## CoNi2Zn [I4/mmm], (100) surface, 5.3 Å film
r2SCAN results
near-Fermi-level density of states (DOS, window half-width ≈ 0.2 eV): 0.716 states/eV per atom
spin polarization near EF: -47.45 %
maximum site-projected spin moment: 2.120 μ_B

## tetragonal intermetallic CaCu2Zn2(100) slab [I4/mmm, tetragonal], thickness t = 8.2 Å
PBEsol results
near-Fermi-level density of states (DOS, window half-width ≈ 0.2 eV): 0.441 states/eV per atom